When a supported Ta_5 cluster on a single layer of WS2 (lowest-energy flat-lying configuration) is calculated with r²SCAN+rVV10 (remark: the flat form isn't level), the shortest Ta-Ta bond length in the cluster is 2.47 Å, the d_min(S_surf) is 2.38 Å, the sum of the Bader charges of the cluster atoms is 2.49 e, the μ_spin(cluster), Hirshfeld is 0.9 μB and the adhesion energy from a single-point free-cluster reference at the supported geometry (positive if bound) is 6.09 eV.